First-principles data

1. tungsten monocarbide (P$\bar{6}$m2), migration of the O interstitial, in the fastest direction, along [001], under 1 bar of O2, as if the solution stayed dilute and no compound formed: r²SCAN+rVV10 + harmonic transition-state theory on rescaled r²SCAN geometries and vibrations (remark: not checked against measurements; a lower path may have been missed) log10 permeability in atoms/(m·s) at 100 °C -47.4, log10 permeability in atoms/(m·s) at 400 °C -18.2, log10 permeability in atoms/(m·s) at 800 °C -4.6
2. 3C-carborundum (F$\bar{4}$3m), Nb dopant on a C site, charge +1, Nb relaxed off the site, no free-carrier scattering, 1e20 defects/cm³: HSE06 (partly with r²SCAN force constants) + T-matrix and Boltzmann transport (remark: the same calculation in r2SCAN missed its lab check on dopants that give free carriers; the defect's scattering is probably a little low; may not be converged in the phonon mesh; from a small supercell, whose images affect the defect strongly) phonon thermal conductivity at 300 K with mean free paths limited to 20 nm by boundary scattering 26.1 W m-1 K-1, phonon thermal conductivity at 300 K with mean free paths limited to 100 nm by boundary scattering 48.7 W m-1 K-1, phonon thermal conductivity at 300 K with mean free paths limited to 1000 nm by boundary scattering 71.9 W m-1 K-1
3. LiTaO3 (R3c), LiNbO3-type structure, in uniaxial strain normal to (0001), lateral lattice held: DFT-r2SCAN (remark: past the first instability in r2SCAN) in-plane normal stress component parallel to [2$\bar{1}$$\bar{1}$0] at the stress maximum (positive if tensile) 5.68 GPa, normal stress σ acting in the plane at 90° to [2$\bar{1}$$\bar{1}$0], at the highest point of the stress-strain curve (σ > 0 in tension) 5.68 GPa, shortest Ta–O bond length at peak stress among bonds present in the unstrained crystal 1.87 Å, length of the longest original Ta–O bond at the stress maximum 2.37 Å, shortest Li–O bond length at peak stress among bonds present in the unstrained crystal 2.2 Å, length of the longest original Li–O bond at the stress maximum 2.37 Å
4. gaseous NbCl5, name: niobium pentachloride: ωB97M-V without VV10//ωB97X-D3(BJ) (remark: not checked against measurements) rotationally averaged electronic polarisability in the static limit 17.8 Å3